Simulation summary

Pb₃O₄ (lead(II,IV) oxide) (Pbam), (010) slab, top layer Pb (out of PbO), then O (out of PbO) and O by DFT-r2SCAN => displacement of surface lead atoms away from the middle of the slab -0.29 angstrom
(111)-oriented NbRu₂Ir surface (P4/mmm), top layer NbRu₂Ir, then NbRu₂Ir by DFT-r2SCAN => displacement of surface niobium atoms away from the middle of the slab -0.12 angstrom, displacement of surface ruthenium atoms away from the middle of the slab -0.07 angstrom, displacement of surface iridium atoms away from the middle of the slab -0.07 angstrom
BaPdSb (P-6m2), (10-10) surface, ending in half a plane of Ba over Pd and, on the other side, ending in half a plane of Ba over Sb by r²SCAN+rVV10 => average surface energy 1.09 J/m^2, directionally averaged mean tensile surface stress f -0.3 N/m
AlB2-type niobium diboride, neutral point defect V_Nb, Nb-rich limit by DFT-r2SCAN => formation energy E_f 1.3 eV
(100)-oriented Zr₂V₂C₃ surface (C2/m), top layer half a layer of C, then Zr by DFT-r2SCAN => specific surface energy 3.1 J/m^2
ZnSn0.5Si0.5P2 (I-42d), random alloy by DFT-r2SCAN => mean atomic volume 21 Å³ per atom
BaMgAsF (P4/nmm), point defect F_As by DD-RSH-CAM (remark: further charges may be stable) => (+/2+) thermodynamic transition level above the valence band edge 1.24 eV, (+/2+) thermodynamic transition level below the conduction band edge 1.39 eV, (0/+) thermodynamic transition level above the valence band edge 1.74 eV, (0/+) thermodynamic transition level below the conduction band edge 0.90 eV
Ti3Cu3O (Fd-3m), (111) surface, ending in 3 Ti over CuO3 and, on the other side, ending in 3 Cu over 3 Ti by DFT-r2SCAN => average surface energy 1.89 J/m^2, directionally averaged mean tensile surface stress f 1.8 N/m
BaPtZnSn₂ (P4/nmm), neutral point defect V_Pt, Pt-rich limit by DFT-r2SCAN => unrelaxed E_form 2.23 eV, net moment change 0.0 μ_B
(001)-oriented Y₃MnB₇ surface (Cmcm), top layer B, then B and YMnB by DFT-r2SCAN => work function φ 4.1 eV
SrZr4(PO4)6 (R-3), Sr on Zr's site, site 6c at 0 0 0.15, in the growth that favours it most by r²SCAN with HSE06 band edges (remark: further charges may be stable) => formation energy (charge -1, Fermi level at VBM) 5.25 eV, formation energy (charge -2, Fermi level at VBM) 7.54 eV
α-aluminum oxide, Hf_Al-Mg_Al pair by DFT-HSE06 (remark: shallow levels aren't counted) => most positive stable charge state 1 e, lowest stable charge state q_min -2 e